DFT (r2SCAN) gives the (01$\bar{1}$2) face of BaMgO$_{2}$ (barium magnesium oxide) (space group No. 152) a semilocal IP of 5.20 eV and an E$_{vac}$ − E$_{CBM}$ (semilocal DFT) of 1.42 eV.